First-principles data

At the r2SCAN level, diffusion of interstitial Mn in cubic yttrium sesquioxide (path: the lowest for long-range travel, charge +3) (remark: depends on the cell's size; a rival form or path lies close; the supercell may bias an open shell's anisotropy; not checked against measurements) shows a strain derivative of the migration barrier for biaxial strain in the (001) plane (tensile positive), minimum over orientations of -124 meV/%, a maximum ∂E_m/∂ε_biax over orientations, (001) plane, tensile strain positive of 165 meV/%, a min. dE_m/dε over orientations (uniaxial stress ∥ [110], tensile ε > 0) of -136 meV/% and a max. dE_m/dε over orientations (uniaxial stress ∥ [110], tensile ε > 0) of 138 meV/%.

According to r2SCAN, diffusion of interstitial Ru in hafnon (hafnium(IV) silicate) (path: the lowest for long-range travel along one line, charge +1) (remark: a change of spin could lower the barrier; the supercell may bias an open shell's anisotropy; not checked against measurements) has a rate of change of the diffusion barrier with equibiaxial tensile strain in the (001) plane of -100 meV/% and a slope of the hopping barrier versus tensile strain for uniaxial loading along [100] of -47 meV/%.

According to r2SCAN, diffusion of interstitial Mo in sinoite (disilicon dinitride oxide) (path: the lowest for long-range travel along one line, charge +2) (remark: a rival form or path lies close; the supercell may bias an open shell's anisotropy; not checked against measurements) has a rate of change of the diffusion barrier with equibiaxial tensile strain in the (001) plane of -10 meV/% and a slope of the hopping barrier versus tensile strain for uniaxial loading along [100] of -14 meV/%.